Simulation summary

orthorhombic YMgO (Cmce) was studied in r2SCAN, where its mass density equals 3.41 g/cm^3, its energy relative to the most stable decomposition products equals 66 meV atom⁻¹, its cohesive energy per atom equals 5.02 eV atom⁻¹ and its total DOS at the Fermi energy equals 0.17 per eV per atom.
Within r2SCAN, rhombohedral La₄Sn₃GeO₁₄(0001) (R3̄m) is found to have a surface formation energy of 1.29 J/m2.
Within r2SCAN, tetragonal Ga₂SiAs (P4̄m2) is found to have an E_form of -0.06 eV atom⁻¹.
Within r2SCAN, for the best-conducting or the mean polarisation, tetragonal LaCuAsO (P4/nmm) is found to have an energy ħω_pl of the lowest plasma resonance (highest-conductivity or mean polarisation) of 1.46 eV.
orthorhombic Co₂Pt(101) (Immm) was studied in r2SCAN, where its WF equals 5.06 eV.
Within HSE06, fergusonite YNbO₄ (C2/c) is found to have a net spin moment of 0.00 μ_B/atom.
Heusler ScNi₂Sn was studied in r2SCAN, where its theoretical band gap equals 0.00 eV.
IrPTe (Pca21) (temperature: 300) was studied in Boltzmann equation in PET-MAD, on a structure that the potential relaxed and DFT didn't, where its off-diagonal share of the lattice thermal conductivity at 300 K in an MLIP-based BTE calculation equals 0.14 %, its τ_4ph⁻¹/τ_tot⁻¹ for heat-carrying phonons at T = 300 K (machine-learned potential, Boltzmann equation) equals 6.3 %, its phonon MFP at 50% of cumulative κL at 300 K from the Boltzmann transport equation with an MLIP equals 132.3 nm, its κL along a at 300 K (MLIP, BTE) equals 32.87 W/(m·K), its MLIP-BTE κl ∥ b at 300 K equals 28.87 W/(m·K) and its MLIP-based BTE lattice thermal conductivity along c at 300 K equals 35.94 W/(m·K).